Calculated properties

Task: estimate the PBEsol+D3 result for BaGaAlSeS3 [Aem2, No. 39].
Answer: computed band gap Eg 2.38 eV

Task: estimate the HISS result for a slab cut parallel to the (0001) plane of Ba2NiF6 (ca. 9 Å thick, in the ordered crystal's own setting, outermost Ba sites occupied by Sr).
Answer: computed band gap Eg 7.35 eV

Task: estimate the DFT-HSE06 result for Ag5Al3(100) [C2/m, No. 12] (9.2 Å thick film).
Answer: computed band gap Eg 0.00 eV

Task: estimate the DFT-PBEsol result for CrRu3(100) [Imm2, No. 44] (8.0 Å thick film).
Answer: computed band gap Eg 0.00 eV

Q: What does DFT-HSE06 give for Hf2IrPd(010) [Cmcm, No. 63] (9.6 Å thick film)?
A: The computed band gap Eg is 0.00 eV.

Q: What does r2SCAN+SOC give for MnAgAl2 [P4/mmm, No. 123]?
A: The computed band gap Eg is 0.00 eV.

Q: What does PBEsol+D3(BJ) give for SrAg2GaGe [I4mm, No. 107]?
A: The computed band gap Eg is 0.00 eV.

Task: estimate the HISS+SOC result for Mg2Zn3Se2Te3(11-20) [R3m, No. 160] (4.3 Å thick film).
Answer: computed band gap Eg 3.21 eV